| formula | case | theory | remark | result |
|---|---|---|---|---|
| cluster of 3 Ni atoms on bare CoSi₂(111) ending in Si-Co-Si | most favorable adsorption geometry found, cluster unreacted with the surface | r²SCAN+rVV10 | this method missed its lab check; the flat form isn't level | E_b = [n E_adatom/slab − E_cluster/slab − (n − 1) E_slab]/n -0.60 eV; reaction energy for cluster(N) → cluster(N−1) + isolated adatom, all adsorbed 0.00 eV; E_form per atom (vs. bulk metal) -0.30 eV; cohesive energy per atom of the adsorbed cluster, including its bonding to the surface, vs. free atoms (positive = bound) 5.15 eV |
| Re_6 on low-temperature (α) cristobalite SiO₂(101), 4.9 F·nm⁻² | most favorable adsorption geometry found, cluster unreacted with the surface | r²SCAN+rVV10 | this method missed its lab check; rests on an intact structure that is metastable against reacting with the surface | E_b = [n E_adatom/slab − E_cluster/slab − (n − 1) E_slab]/n 4.04 eV; E_form per atom (vs. bulk metal) 3.74 eV; cohesive energy per atom of the adsorbed cluster, including its bonding to the surface, vs. free atoms (positive = bound) 4.22 eV; splitting energy into 4-atom + 2-atom adsorbed clusters 8.73 eV; splitting energy into 3-atom + 3-atom adsorbed clusters 10.25 eV |
| cluster of 6 Nb atoms on the bare MgO(100) surface | most favorable adsorption geometry found, cluster unreacted with the surface | r²SCAN+rVV10 | this method missed its lab check | E_b = [n E_adatom/slab − E_cluster/slab − (n − 1) E_slab]/n 2.73 eV; reaction energy for cluster(N) → cluster(N−1) + isolated adatom, all adsorbed 3.76 eV; E_form per atom (vs. bulk metal) 2.37 eV; cohesive energy per atom of the adsorbed cluster, including its bonding to the surface, vs. free atoms (positive = bound) 4.39 eV; splitting energy into 4-atom + 2-atom adsorbed clusters 3.52 eV; splitting energy into 3-atom + 3-atom adsorbed clusters 5.36 eV |
| Zn_6/H:Si(100)-(2×1), each dimer atom singly H-capped | most favorable adsorption geometry found, cluster unreacted with the surface | GGA-PBEsol | the same calculation in r2SCAN+rVV10 missed its lab check; a larger cell may hold a lower, longer shape; rests on an intact structure that is metastable against reacting with the surface | E_b = [n E_adatom/slab − E_cluster/slab − (n − 1) E_slab]/n 0.24 eV; reaction energy for cluster(N) → cluster(N−1) + isolated adatom, all adsorbed 0.23 eV; E_form per atom (vs. bulk metal) 0.98 eV; cohesive energy per atom of the adsorbed cluster, including its bonding to the surface, vs. free atoms (positive = bound) 0.61 eV; splitting energy into 4-atom + 2-atom adsorbed clusters 0.32 eV; splitting energy into 3-atom + 3-atom adsorbed clusters 0.26 eV |
| Co_3 on bare wz-ZnO(10-10) | most favorable adsorption geometry found, cluster unreacted with the surface | rev-vdW-DF2 | the same calculation in r2SCAN+rVV10 missed its lab check; rests on an intact structure that is metastable against reacting with the surface; a cluster changed between flat and heaped in this method | E_b = [n E_adatom/slab − E_cluster/slab − (n − 1) E_slab]/n 0.74 eV; reaction energy for cluster(N) → cluster(N−1) + isolated adatom, all adsorbed 1.17 eV; E_form per atom (vs. bulk metal) 1.85 eV; cohesive energy per atom of the adsorbed cluster, including its bonding to the surface, vs. free atoms (positive = bound) 3.32 eV |
| a 4-atom W cluster on bare rutile TiO2(110) | lowest form found, unreacted with the surface | HSE06+D3(BJ)//r²SCAN+rVV10 | the same calculation in r2SCAN+rVV10 missed its lab check; rests on an intact structure that is metastable against reacting with the surface; the program warned about an electronic state; depends on the slab's thickness | E_b = [n E_adatom/slab − E_cluster/slab − (n − 1) E_slab]/n 2.00 eV; splitting energy into 2-atom + 2-atom adsorbed clusters 2.66 eV |
| a 6-atom Fe cluster on bare RuAl(110) | lowest form found, unreacted with the surface | GGA-PBEsol | the same calculation in r2SCAN+rVV10 missed its lab check; its magnetic state differs between methods | E_b = [n E_adatom/slab − E_cluster/slab − (n − 1) E_slab]/n 0.27 eV; reaction energy for cluster(N) → cluster(N−1) + isolated adatom, all adsorbed 0.46 eV; E_form per atom (vs. bulk metal) 0.64 eV; cohesive energy per atom of the adsorbed cluster, including its bonding to the surface, vs. free atoms (positive = bound) 5.01 eV; splitting energy into 4-atom + 2-atom adsorbed clusters 0.90 eV; splitting energy into 3-atom + 3-atom adsorbed clusters 1.23 eV |
| a 3-atom In cluster on W(110), with half a layer of O in threefold hollows (2×1) | lowest form found, unreacted with the surface | r²SCAN+rVV10 | this method missed its lab check | E_b = [n E_adatom/slab − E_cluster/slab − (n − 1) E_slab]/n 0.10 eV; reaction energy for cluster(N) → cluster(N−1) + isolated adatom, all adsorbed 0.14 eV; cohesive energy per atom of the adsorbed cluster, including its bonding to the surface, vs. free atoms (positive = bound) 2.84 eV |